Computed values

Formula	Case	Functional	Remark	Result
Mo occupying W sites at the coincidence-lattice interface of tetragonal WSi₂(110) against Ti-terminated TiN(111)	solute substitution for W at a distance of 3.4 Å from the interface plane, one solute per 0.71 nm², 4:9 surface-cell coincidence, 0.2° rotation, strain on TiN 1.2% and 0.4%	r²SCAN	not checked against measurements; an idealized interface, with no sites tried inside the TiN	energy of the segregated solute minus that of the solute on a substitutional site in bulk WSi₂ -0.01 eV
Ta-for-W substitution at the (211) twin boundary in C11b WSi₂	Γ = 1/0.85 atoms/nm²	GGA-PBEsol	not checked against measurements	min E_seg vs. substitutional solute in bulk WSi₂ (E_seg < 0: segregation favored) -0.25 eV